When B3Bi2Na3O9 [P21/c] (gap: own, wavelength: 589, thickness: 500) is calculated with r²SCAN with independent particles and r²SCANh's gap, at long wavelengths, the n(0) (IPA) is 1.85 and the independent-particle birefringence Δn in the long-wavelength limit is 0.134.

We ran r²SCAN with independent particles and HSE06's gap, at long wavelengths on CuNbO3 [C2/m] (gap: HSE06, wavelength: 589, thickness: 500) and found that its n(0) (IPA) is 2.262 and its independent-particle birefringence Δn in the long-wavelength limit is 0.205.

When AlSbTeZn [R3m] (gap: own, wavelength: 589, thickness: 500) is calculated with r²SCAN with independent particles and r²SCANh's gap, at long wavelengths, the n(0) (IPA) is 2.893 and the independent-particle birefringence Δn in the long-wavelength limit is 0.030.

When O4PtV [I41md] (gap: HSE06, wavelength: 589, thickness: 500) is calculated with r²SCAN+U with independent particles and HSE06's gap, at long wavelengths, the n(0) (IPA) is 2.913 and the independent-particle birefringence Δn in the long-wavelength limit is 0.162.

When stannite-type CdCu2SiTe4 (gap: own, wavelength: 1550, thickness: 500) is calculated with r²SCAN with independent particles and r²SCANh's gap, at long wavelengths, the n(0) (IPA) is 3.083 and the independent-particle birefringence Δn in the long-wavelength limit is 0.094.

We ran r²SCAN+rVV10 with independent particles and HSE06's gap, at long wavelengths on BLiO4Si [I-4] (gap: HSE06, wavelength: 589, thickness: 500) and found that its n(0) (IPA) is 1.593 and its independent-particle birefringence Δn in the long-wavelength limit is 0.002.

When CdMg3Se4 [P-43m] (gap: HSE06, wavelength: 589, thickness: 500) is calculated with r²SCAN+rVV10 with independent particles and HSE06's gap, at long wavelengths, the n(0) (IPA) is 2.17 and the independent-particle birefringence Δn in the long-wavelength limit is 0.000.

We ran r²SCAN with independent particles and HSE06's gap, at long wavelengths on AsLuO4 [I41/amd] (gap: HSE06, wavelength: 355, thickness: 500) and found that its n(0) (IPA) is 1.82 and its independent-particle birefringence Δn in the long-wavelength limit is 0.093.

When HgS3Zn2 [Fdd2] (gap: own, wavelength: 589, thickness: 500) is calculated with r²SCAN with independent particles and r²SCANh's gap, at long wavelengths, the n(0) (IPA) is 2.46 and the independent-particle birefringence Δn in the long-wavelength limit is 0.023.

When Ca3NaO6Ru [R-3c] (gap: HSE06, wavelength: 193, thickness: 500) is calculated with r²SCAN with independent particles and HSE06's gap, at long wavelengths, the n(0) (IPA) is 2.15 and the independent-particle birefringence Δn in the long-wavelength limit is 0.043.

When Al2GaSb3 [Cc] (gap: HSE06, wavelength: 1550, thickness: 500) is calculated with r²SCAN with independent particles and HSE06's gap, at long wavelengths, the n(0) (IPA) is 3.296 and the independent-particle birefringence Δn in the long-wavelength limit is 0.006.

We ran r²SCAN+U with independent particles and HSE06's gap, at long wavelengths on CuMnVO4 [Cmcm] (gap: HSE06, wavelength: 589, thickness: 500) and found that its n(0) (IPA) is 2.41 and its independent-particle birefringence Δn in the long-wavelength limit is 0.414.

We ran r²SCAN with independent particles and HSE06's gap, at long wavelengths on Bi14MoO24 [P1] (gap: HSE06, wavelength: 589, thickness: 500) and found that its n(0) (IPA) is 2.255 and its independent-particle birefringence Δn in the long-wavelength limit is 0.011.

When CuAlSnS4 [Imma] (gap: HSE06, wavelength: 589, thickness: 500) is calculated with r²SCAN with independent particles and HSE06's gap, at long wavelengths, the n(0) (IPA) is 2.74 and the independent-particle birefringence Δn in the long-wavelength limit is 0.095.

We ran r²SCAN with independent particles and HSE06's gap, at long wavelengths on O7Pa2Pb2 [Cmmm] (gap: HSE06, wavelength: 589, thickness: 500) and found that its n(0) (IPA) is 2.28 and its independent-particle birefringence Δn in the long-wavelength limit is 0.133.

We ran r²SCAN with independent particles and G0W0's gap, at long wavelengths on HfO8Sr6 [Fm-3m] (gap: G0W0, wavelength: 193, thickness: 500) and found that its n(0) (IPA) is 1.77 and its independent-particle birefringence Δn in the long-wavelength limit is 0.000.

We ran r²SCAN with independent particles and HSE06's gap, at long wavelengths on Ca2Hf3O8 [C2/m] (gap: HSE06, wavelength: 589, thickness: 500) and found that its n(0) (IPA) is 1.88 and its independent-particle birefringence Δn in the long-wavelength limit is 0.083.

When cristobalite-like BO4P (gap: HSE06, wavelength: 589, thickness: 500) is calculated with r²SCAN with independent particles and HSE06's gap, at long wavelengths, the n(0) (IPA) is 1.585 and the independent-particle birefringence Δn in the long-wavelength limit is 0.012. Experimentally, it has a refractive index of 1.597 (high-cristobalite type, at 589 nm, mean index) and a size of the birefringence of 0.0056 (at 589 nm).

When SnTe [Pnma] (gap: HSE06, wavelength: 589, thickness: 500) is calculated with r²SCAN+rVV10 with independent particles and HSE06's gap, at long wavelengths, the n(0) (IPA) is 4.424 and the independent-particle birefringence Δn in the long-wavelength limit is 0.562. Experiment gives SnTe (Fm-3m) a refractive index of 6.5.

When AgAs2In3S2 [P-4m2] (gap: HSE06, wavelength: 589, thickness: 500) is calculated with r²SCAN+rVV10 with independent particles and HSE06's gap, at long wavelengths, the n(0) (IPA) is 3.023 and the independent-particle birefringence Δn in the long-wavelength limit is 0.062.

We ran r²SCAN+rVV10 with independent particles and HSE06's gap, at long wavelengths on wurtz-stannite Cu2S4SiZn (gap: HSE06, wavelength: 1550, thickness: 500) and found that its n(0) (IPA) is 2.50 and its independent-particle birefringence Δn in the long-wavelength limit is 0.075.

We ran r²SCAN+U with independent particles and HSE06's gap, at long wavelengths on AgFe2Mo3O12 [P-1] (gap: HSE06, wavelength: 589, thickness: 30) and found that its n(0) (IPA) is 2.21 and its independent-particle birefringence Δn in the long-wavelength limit is 0.117.

We ran r²SCAN+U with independent particles and HSE06's gap, at long wavelengths on Fe9O10 [P-1] (gap: HSE06, wavelength: 496, thickness: 200) and found that its n(0) (IPA) is 2.31 and its independent-particle birefringence Δn in the long-wavelength limit is 0.187.

When Rb4V2O7 [C2/m] (gap: own, wavelength: 589, thickness: 300) is calculated with r²SCAN+U with independent particles and r²SCAN+U's gap, at long wavelengths, the n(0) (IPA) is 1.83 and the independent-particle birefringence Δn in the long-wavelength limit is 0.112.